First-principles data

Crystal & Space group & Method & Remark & Softest optical mode frequency at q = 0 (negative if unstable) [1/cm] \\
\hline
Bi$_2$Ba$_2$S$_7$ & Imma, no. 74 & MACE-MPA-0 (machine-learned potential) & - & -186.9 \\
Nb5WMo4 & P4/mmm & DFT (PBEsol) & - & 48.69 \\
Rh$_5$Co$_3$ & P4/mmm, no. 123 & PET-OMat-S (machine-learned potential) & - & 79.77 \\
Sr2CN2F2 & P-3m1 & DFT (PBEsol) & - & 70.80 \\
Mn2FeSn3 & Cmmm & DFT (PBEsol) & - & 101.2 \\
Zr4Cr3C2N5 & R3m & SevenNet-0 (machine-learned potential) & - & -70.82 \\
Y3PdNiCuSi3 & P-6 & SevenNet-0 (machine-learned potential) & - & 66.00 \\
V$_2$Ca$_3$O$_6$ & R$\bar{3}$c, no. 167 & MACE-MPA-0 (machine-learned potential) & - & -124.6 \\
ZnSc$_2$LuN & P4/mmm, no. 123 & DFT (PBEsol) & - & 109.0 \\
AuYSrS$_3$ & Cmcm, no. 63 & r2SCAN meta-GGA & - & -30.36 \\
B$_2$Al$_3$AsSb$_4$ & Cm, no. 8 & PET-OMat-S+D3(BJ) (machine-learned potential) & - & 46.01 \\
Ru$_3$Ge$_4$ & R$\bar{3}$m, no. 166 & SevenNet-l3i5 (machine-learned potential) & - & 84.82 \\
InGaBi2 & P3m1 & MACE-MPA-0 (machine-learned potential) & - & 28.78 \\
HgK$_2$Cs$_2$Sb$_2$ & R$\bar{3}$m, no. 166 & DFT-LDA & - & 22.49 \\
C$_{11}$H$_6$ClO$_3$P & P$\bar{1}$, no. 2 & rVV10 & - & 34.54 \\
Al$_2$Co$_3$Ti & P4/mmm, no. 123 & r2SCAN meta-GGA & doubtful & 151.7 \\